Sn₂ZrSSe₅ (Cm, No. 8), two-dimensional crystal, 1L / LDA (remark: doubtful) / CBM depth below vacuum 5.8 eV
PbRaTeO₆(112̄0) surface (P312, No. 149), 11.0 Å thick / r2SCAN+rVV10 / CBM depth below vacuum 5.2 eV